At the MS-PBEl level, ScHfIrCo [F-43m] (+2% biaxial strain in the (110) plane, other dimensions held) shows a net magnetization of 0.27 μB/atom. At the PBEsol level, intermetallic Mn₅Ir₄ [I4/mmm, #139] (external pressure of 6 GPa) (remark: not the ground state; doubtful: the run may have ended in a false, metastable or unconverged electronic or spin state) shows a net magnetization of 0.19 μB/atom.